Task: estimate the r2SCAN+rVV10 result for a free-standing (0001) film of 8 cation layers cut from hexagonal (P-3m1) La2O3 (indexed on a 3.9 × 3.9 × 6.1 Å cell, bare) (remark: not checked against measurements).
Answer: interlayer separation Δz between cation planes 1 and 2 (plane 1 at the surface, two-face average) 2.988 angstrom, interlayer separation Δz between cation planes 2 and 3 (plane 1 at the surface, two-face average) 3.098 angstrom, interlayer separation Δz between cation planes 3 and 4 (plane 1 at the surface, two-face average) 2.985 angstrom and interlayer separation Δz between cation planes 4 and 5 (plane 1 at the surface, two-face average) 3.097 angstrom

Task: estimate the r2SCAN+rVV10 result for a slab model of the antipolar orthorhombic Pbca Hf<sub>0.5</sub>Zr<sub>0.5</sub>O<sub>2</sub> (211) surface (free-standing, 5 cation layers) (indexed on a 10.0 × 5.2 × 5.1 Å cell, Hf and Zr in alternate planes, at -1.5% biaxial strain, bare) (remark: not checked against measurements).
Answer: vertical distance from cation layer 1 to cation layer 2, counted from the face where the vacuum level is higher 2.995 angstrom, vertical distance from cation layer 2 to cation layer 3, counted from the face where the vacuum level is higher 2.987 angstrom, vertical distance from cation layer 3 to cation layer 4, counted from the face where the vacuum level is higher 2.988 angstrom and vertical distance from cation layer 4 to cation layer 5, counted from the face where the vacuum level is higher 2.997 angstrom

Q: What does r2SCAN+rVV10 give for a free-standing (010) slab of nonpolar orthorhombic (Pbcn) HfO<sub>2</sub> with 6 cation layers (indexed on a 4.9 × 5.7 × 5.2 Å cell, with 1 H2O taken up on each face per 25 Å² cell) (remark: not checked against measurements; it may have no barrier to the lower form; only metastable)?
A: The interlayer separation Δz between cation planes 1 and 2 (plane 1 at the surface, two-face average) is 2.822 angstrom, the interlayer separation Δz between cation planes 2 and 3 (plane 1 at the surface, two-face average) is 2.847 angstrom and the interlayer separation Δz between cation planes 3 and 4 (plane 1 at the surface, two-face average) is 2.848 angstrom.

Task: estimate the r2SCAN+rVV10 result for a free-standing (0001) film of 6 cation layers cut from wurtzite (P63mc) AlN (2×2 cell, with 1 × (NH2⁻ added on the positive face and H⁺ added on the negative face) per 33 Å² cell) (remark: not checked against measurements; without spin, though a triplet is lower in r2SCAN+rVV10; it may have no barrier to the lower form; only metastable).
Answer: distance between cation planes 1 and 2, counting from the positively polarised side 2.408 angstrom, distance between cation planes 2 and 3, counting from the positively polarised side 2.456 angstrom, distance between cation planes 3 and 4, counting from the positively polarised side 2.436 angstrom, distance between cation planes 4 and 5, counting from the positively polarised side 2.440 angstrom and distance between cation planes 5 and 6, counting from the positively polarised side 2.425 angstrom

Task: estimate the r2SCAN+rVV10 result for a free-standing (0001) film of 7 cation layers cut from wurtzite (P63mc) ZnO (2×2 cell, with 2 × (OH⁻ added on the positive face and H⁺ added on the negative face) per 36 Å² cell) (remark: not checked against measurements).
Answer: distance between cation planes 1 and 2, counting from the positively polarised side 2.623 angstrom, distance between cation planes 2 and 3, counting from the positively polarised side 2.603 angstrom, distance between cation planes 3 and 4, counting from the positively polarised side 2.608 angstrom, distance between cation planes 4 and 5, counting from the positively polarised side 2.608 angstrom, distance between cation planes 5 and 6, counting from the positively polarised side 2.609 angstrom and distance between cation planes 6 and 7, counting from the positively polarised side 2.615 angstrom